Computed values

Within r²SCAN+rVV10, a surface Ga atom (bonded to 2 As, and to F of the adsorbate; 0.3 Å below the adsorbate-free surface's top heavy atom) beside reacted NF3 (split into FN (on As and Ga) and 2 × F (on Ga)) on clean (110) surface of GaAs (coverage 0.74 per nm²) (remark: other products may be lower) is found to have a gallium–arsenic bond length of 2.39 angstrom and a length of the Ga-F bond to the adsorbed species of 1.76 angstrom.